DFT results

SiH3Br(a) → SiH3(a) + Br(a) on the Si-terminated (110) face of Mo5Si3 by RPBE//rev-vdW-DF2 (remark: not checked against measurements) -> energy of reaction with all species adsorbed separately -0.88 eV
H/Ru(0001) (1 ML, fcc hollow), I atom (in I3Si; bonded to Si; one of 3 alike) of reacted SiI4 (split into I3Si (on Ru) and I (on Ru)), surface coverage 0.99 nm⁻² by PBEsol ΔSCF on r2SCAN+rVV10 geometries (remark: its lab check passed, but had no case like this; other products may be lower) -> I 3d5/2 binding energy (referenced to the Fermi level, calibrated to one measured line) 619.26 eV
gaseous HfCp(NMe2), name: (cyclopentadienyl)(dimethylamido)hafnium by r2SCAN-D4//ωB97X-D3(BJ) (remark: not checked against measurements) -> ionisation energy (vertical) 6.13 eV, adiabatic ionisation energy to the rearranged cation 5.33 eV, electron affinity (vertical) 0.33 eV, adiabatic electron affinity Eea 0.39 eV, VDE of the anion 0.38 eV
ligand-dissociation step Rh(cyclo[CH2CHCHCHCHCH])* ⟶ Rh* + cyclo[CH2CHCHCHCHCH]* at the Rh(111) surface by rev-vdW-DF2 (remark: this method puts whole depositions too far uphill) -> energy of reaction with all species adsorbed separately -0.04 eV
Si(100)-p(2×2) (clean, buckled dimers), surface Si atom (bonded to 3 Si, and to I of the adsorbate; 0.3 Å below the adsorbate-free surface's top heavy atom; one of 4 alike) beside reacted SiI4 (split into I2Si (on Si) and 2 × I (on Si)), surface coverage 0.85 nm⁻² by PBEsol ΔSCF on r2SCAN+rVV10 geometries (remark: its lab check passed, but had no case like this; other products may be lower) -> Si 2p3/2 core-level binding energy (CLBE, from the surface's pre-adsorption vacuum level, aligned to one measured peak) 104.93 eV, ΔEB(Si 2p3/2) relative to the substrate line 0.59 eV
reaction COH(a) → CO(a) + H(a) on PtSi(011), Si termination, b < a < c axis convention by rev-vdW-DF2 (remark: this method missed its lab check; the surface itself rearranges) -> ETS − EIS, with the adsorbed reactant as initial state 0.54 eV
gaseous SiH2=NH, name: silanimine by ωB97X-D3(BJ) -> zero point energy (ZPE) 0.811 eV, harmonic frequency of the softest vibrational mode 571 cm^-1, ω_max (harmonic) 3640 cm^-1
gas-phase reaction SiCl(CH3)3 + SiH3OSiOSiH3 → Si(CH3)3(SiCl(OSiH3)2), second reactant: a molecular model of a twofold Si, which is a silylene; surface modeled: silica by ωB97X-D3(BJ) -> Hirshfeld charge on the less positive Si at the reaction site in the product 0.30 e, Hirshfeld charge on the more positive Si at the reaction site in the product 0.40 e